crystal; space group; case; functional; remark; result; experiment
Ru3AlSi2; P-3m1; -; PBEsol; -; "polycrystalline shear modulus in the Voigt-Reuss-Hill approximation 126.4 GPa; E_Hill 326.8 GPa; maximum zone-centre phonon frequency ω_max of the modelled cell 356.5 cm^-1; orientationally averaged ρλ figure of merit 12.42 10⁻¹⁶ Ω m²; basal-plane ρλ 12.48 10⁻¹⁶ Ω m²; product of resistivity and electron mean free path along the c direction 12.30 10⁻¹⁶ Ω m²"; -
ordered Ta0.5Nb0.5N; P-6m2; O incorporated on the N sublattice (O_N), 1 of 24 replaced; PBEsol; -; substitution energy E_sub -0.49 eV; -
YCl; R-3m; two-dimensional structure, 1-layer-thick film; LDA; -; DOS at EF 1.921 states/eV per atom; -
cubic LaOF; F-43m; (110)-oriented surface, 8.2 Å thick film; HSE06@PBE; -; computed band gap 5.28 eV; -
monoclinic InGaO3; C2/m; neutral O vacancy (site 1 of 3), 30-atom cell; r2SCAN; -; "computed maximum bandgap in the neighbourhood of the Fermi energy 2.130 eV; computed highest occupied to lowest unoccupied eigenvalue gap 2.130 eV"; undoped InGaO3 (β-Ga2O3 type, C2/m): band gap = 3.3 eV (approximate)
Be; P63/mmc; (11-20)-oriented surface, 10.2 Å thick film; r2SCAN; -; work function Φ 3.99 eV; Be (hcp, P63/mmc): work function = 4.98 eV
CsErSe4; P4/nbm; -; PBEsol; not the ground state; heat of formation -1.15 eV per atom; -
ordered Ta0.25Nb0.75; Fm-3m; -; PBEsol; -; "D(E) averaged from about 0.4 eV below to about 0.4 eV above EF 1.345 states/eV per atom; polycrystalline shear modulus in the Voigt-Reuss-Hill approximation 44.38 GPa; E_Hill 123.4 GPa; maximum zone-centre phonon frequency ω_max of the modelled cell 211.4 cm^-1; enthalpy of mixing ΔH_mix with respect to pure Im-3m tantalum and Im-3m niobium -1.791 meV/atom; Hill-averaged Poisson ratio 0.391"; -
ordered Cd0.5Zn0.5Se; Pmc21; (010)-oriented surface, 14.4 Å thick film; LDA; -; E_vac − E_CBM 4.41 eV; -
MgCoF4; Cmmm; (010)-oriented surface, 6.6 Å thick film; PBE+U; doubtful: it includes the strain energy of another functional's geometry; surface energy per unit area 0.51 J m-2; -
Co3Si; P63/mmc; (0001) surface, 7.9 Å film; LDA; doubtful: it includes the strain energy of another functional's geometry; surface energy per unit area 2.67 J m-2; -
alpha-cristobalite GeO2; P41212; (001) surface, 7.3 Å film; PBE; -; "mean nearest-neighbour (NN) spacing 1.743 Å; slab thickness between the outermost nuclei 6.879 Å; minimum nearest-neighbour distance 1.661 Å"; -
Ga2AlNAs2; Imm2; Zn incorporated on the Ga sublattice (Zn_Ga) (next to 4 As), 1 of 10 replaced; PBEsol; -; "cell length a 3.634 Å; b-axis lattice constant 3.790 Å; lattice parameter c 15.66 Å; average bond length at the dopant site (4 nearest neighbors) 2.363 Å; change in cell volume per atom -0.222 %"; -
LiBaP; P-62m; Se incorporated on the P sublattice (Se_P) (next to 6 Ba and 3 Li), x_Se = 11.1%; PBEsol; -; "computed maximum bandgap in the neighbourhood of the Fermi energy 0.784 eV; computed highest occupied to lowest unoccupied eigenvalue gap 0.000 eV"; -
Heusler TiCo2Sn; -; (110)-oriented surface, 6.5 Å thick film; LDA; -; work function Φ 4.56 eV; -
Pb2ZrTiO6; Pmm2; N incorporated on the O sublattice (N_O) (next to 2 Ti), 1 of 24 replaced; HSEsol; -; "computed maximum bandgap in the neighbourhood of the Fermi energy 1.645 eV; computed highest occupied to lowest unoccupied eigenvalue gap 1.374 eV; net μ_spin per cell 1 μB; maximum atom-resolved spin moment 0.606 μB"; -